Simulation summary

compound & space group & theory & ratio of absorption cross-section to particle volume for a small sphere suspended in water at wavelengths of 400 to 700 nm [μm²/μm³] & ratio of absorption cross-section to particle volume for a small sphere suspended in water at wavelengths of 700 to 1350 nm [μm²/μm³] \\
\hline
ZrNbCo & Fmmm, no. 69 & r2SCAN & 11 & 3.4 \\
YBi2TaO8 & Cmmm & r2SCAN & 5.1 & 8.9 \\
La$_{6}$MgIn$_{5}$ & Cmmm, no. 65 & r2SCAN & 18 & 4.3 \\
BaPtGa$_{4}$ & Cmcm, no. 63 & r2SCAN & 18 & 3.5 \\
Ba5Si4 & C2/m & r2SCAN & 15 & 5.2 \\
Mg$_{3}$Ni$_{2}$IrIn$_{3}$ & P$\bar{6}$2m, no. 189 & r2SCAN & 16 & 4.9 \\
Mg$_{6}$PtAg$_{2}$ & P$\bar{3}$m1, no. 164 & r2SCAN & 14 & 3.1 \\
La5CuGa4 & P4/mmm & r2SCAN & 17 & 4.0 \\
Zn$_{3}$Al$_{4}$ & C2/m, no. 12 & r2SCAN & 3.3 & 0.94 \\
MgTiRhZn & F$\bar{4}$3m, no. 216 & r2SCAN & 16 & 4.4 \\
LaYCu$_{10}$ & Pmmm, no. 47 & r2SCAN & 25 & 3.7 \\
Hf6ZnBi2 & P-62m & r2SCAN & 13 & 4.4 \\
Ba$_{2}$CaRuO$_{6}$ & Fm$\bar{3}$m, no. 225 & r2SCAN & 15 & 1.3 \\
MnFe$_{2}$Zn & P4/mmm, no. 123 & r2SCAN & 19 & 5.8 \\
Y$_{5}$In$_{2}$Ga & Pbam, no. 55 & r2SCAN & 20 & 5.1 \\
Pd$_{2}$Cu$_{3}$Zn$_{3}$ & Pmmm, no. 47 & r2SCAN & 26 & 3.4 \\
ThBi$_{2}$ & P4/nmm, no. 129 & r2SCAN+rVV10 & 12 & 7.4 \\
HfZr4Ru5 & P4/mmm & r2SCAN & 10 & 4.6 \\
Cu5Au5In2 & C2/m & r2SCAN & 24 & 1.9 \\
CoRu$_{3}$As$_{8}$ & P2/m, no. 10 & r2SCAN & 4.5 & 1.4 \\
YSc2Au & Immm & r2SCAN & 26 & 7.0 \\
Mg$_{2}$RhCu$_{3}$ & R$\bar{3}$m, no. 166 & r2SCAN & 18 & 4.2 \\
inverse perovskite Nd3PbN & - & r2SCAN+rVV10 & 17 & 6.4 \\
CaPd2As & Pnma & r2SCAN & 16 & 6.5 \\
AgZn$_{5}$Ga$_{2}$ & I4/mmm, no. 139 & r2SCAN & 5.1 & 1.3 \\
Ba$_{2}$Pt$_{3}$InGa$_{4}$ & P$\bar{4}$m2, no. 115 & r2SCAN & 23 & 5.5 \\
Ti$_{6}$CN & P$\bar{3}$1c, no. 163 & r2SCAN & 16 & 4.7 \\
Ti4RhIr2 & R-3m & r2SCAN & 9.8 & 4.4 \\
Ba$_{3}$Zn$_{2}$Si$_{2}$ & C2/m, no. 12 & r2SCAN & 18 & 7.1 \\
SrNi$_{2}$Pt & R$\bar{3}$m, no. 166 & r2SCAN & 17 & 3.9 \\
Nb$_{8}$PdGe$_{2}$Sb$_{4}$ & I$\bar{4}$2m, no. 121 & r2SCAN & 13 & 4.3 \\
CuHf$_{4}$N$_{3}$ & R$\bar{3}$m, no. 166 & r2SCAN & 24 & 4.3 \\